At the r2SCAN level, a (110)-oriented surface of CoNiAl2 (P4/mmm, tetragonal) (8.0 Å film) shows a surface energy per unit area of 2.04 J m-2.
According to LDA, a (11-20)-oriented surface of PbCdSeTe (R3m, rhombohedral) (6.4 Å film) (remark: doubtful: it includes the strain energy of another functional's geometry) has a surface energy per unit area of 0.37 J m-2.
According to PBE, a (11-20)-oriented surface of RhCo (P-6m2, hexagonal) (6.5 Å film) (remark: doubtful: it includes the strain energy of another functional's geometry) has a surface energy per unit area of 2.57 J m-2.
According to optB88-vdW, a (001)-oriented surface of rock-salt InN (18.6 Å film) has a surface energy per unit area of 1.01 J m-2.
According to PBE, the (001) surface of β-Ga2O3 (C2/m) (17.1 Å film) has a surface energy per unit area of 1.02 J m-2.
According to PBE, a (100)-oriented surface of Mg5Se2Te3 (C2/m, monoclinic) (4.6 Å film) has a surface energy per unit area of 0.26 J m-2.
At the LDA level, a (11-20)-oriented surface of AlNbN2 (R-3m, rhombohedral) (5.8 Å film) (remark: doubtful: it includes the strain energy of another functional's geometry) shows a surface energy per unit area of 3.22 J m-2.
At the PBE level, a (100)-oriented surface of Si3C2Ge (I-4m2, tetragonal) (8.2 Å film) shows a surface energy per unit area of 1.14 J m-2.
At the MACE-MPA-0 (machine-learned potential) level, a (010)-oriented surface of IrPtSi2 (P21/m, monoclinic) (7.1 Å film) shows a surface energy per unit area of 1.80 J m-2.
At the PET-OMAD-S (machine-learned potential) level, a (11-20)-oriented surface of Mg2AsI (R3m, rhombohedral) (6.6 Å film) shows a surface energy per unit area of 0.34 J m-2.
According to MACE-MPA-0 (machine-learned potential), a (110)-oriented surface of cubic GaP (3.9 Å film) has a surface energy per unit area of 0.67 J m-2. Experiment gives it a surface energy of 0.94 J/m² ((110) face, fracture energy, fracture experiments).
At the PET-OMat-S (machine-learned potential) level, a (10-10)-oriented surface of MoRe (R-3m, rhombohedral) (5.6 Å film) shows a surface energy per unit area of 2.76 J m-2.
According to r2SCAN, the (001) surface of MoAl12 (Im-3) (11.3 Å film) (remark: doubtful: it includes the strain energy of another functional's geometry) has a surface energy per unit area of 1.27 J m-2.
At the PBE+D3(BJ) level, a (11-20)-oriented surface of Cd2SSe (R3m, rhombohedral) (8.4 Å film) (remark: doubtful: it includes the strain energy of another functional's geometry) shows a surface energy per unit area of 0.56 J m-2.
According to PBEsol, the (010) surface of LiBO2 (P21/c) (8.7 Å film) has a surface energy per unit area of 0.62 J m-2.
At the PBEsol level, a (110)-oriented surface of Co3Fe2Ni (Pmm2, orthorhombic) (8.1 Å film) shows a surface energy per unit area of 2.49 J m-2.